Simulation summary

potassium rhenium nitride (KReN₂) (P6₃/mmc, no. 194)
functional: r2SCAN
magnetic moment: 0.00 μB/atom

titanium tungsten oxide (TiWO₅) (Cm, no. 8)
functional: r2SCAN+U
calculated least direct gap: 2.36 eV
calculated band gap with spin-orbit coupling: 1.63 eV

barium strontium mercury germanide (BaSrHgGe) (F4̄3m, no. 216)
functional: r2SCAN
bulk modulus: 34 GPa

KLi₄Mg₂Bi₂Sb (R3m, no. 160), temperature: 600, bands: hse06, carriers: electrons, doping: 19
functional: strained cells' stresses (r2SCAN+rVV10)
longitudinal modulus, as AMSET was given it: 52 GPa

Ag₃Sn₂Si₃P₆ (I4̄3m, no. 217)
functional: HSE06
calculated band gap: 0.51 eV

CaAl3SiCON3 (R3m)
functional: r2SCAN
density: 3.28 g/cm³
cohesive energy: 5.84 eV/atom

Ca6CBi2 (Fm-3m), temperature: 900, bands: hse06, carriers: electrons, doping: 19
functional: phonons at Γ and the response to a field (r2SCAN)
static permittivity, as AMSET was given it: 24.5
polar phonon's effective energy: 21 meV

Sc₃B₄O (Imm2, no. 44)
functional: r2SCAN
formation energy: -1.25 eV/atom

(101̄7) ordered PbSe₀.₅S₀.₅ surface (R3̄m, no. 166)
functional: r2SCAN+rVV10
surface energy: 0.46 J/m2

Mg₂Ga intermetallic (Pnma, no. 62)
functional: r2SCAN
density: 3.31 g/cm³
energy above competing phases: 17 meV/atom
cohesive energy: 2.22 eV/atom
states at Fermi level: 0.30 per eV per atom
experimental value: Mg2Ga (P-62c): density 3.25 g/cm³ (single crystal, X-ray density)

rock-salt ThC (Fm-3m)
functional: r2SCAN
calculated band gap: 0.00 eV
experimental value: band gap 0 eV (a metal, no gap)

NiCr₂O₇ (nickel dichromate) (P2₁/c, no. 14)
functional: r2SCAN+U
volume: 14.6 Å³/atom